1. rutile tin dioxide (P42/mnm, No. 136), N_O–Sb_Sn center, charge +1, spin 1/2, about Cs symmetry, nucleus: Sn with 6 O at 2.05 to 2.09 Å, 4.71 Å from the atom with the most spin: DFT-HSE06 (remark: the isotropic part lacks core polarization) isotropic ¹¹⁹Sn hyperfine coupling a 17.2 MHz, axial ¹¹⁹Sn hyperfine coupling b (A∥ = a + 2b) 0.63 MHz